With vdW-DF3-opt2, we obtain for the (010) face of Sc2TiRu3Si3 in No. 38 (film 11.6 angstroms in thickness) a density of states within about 0.2 eV of the Fermi level of 0.644 states/eV per atom.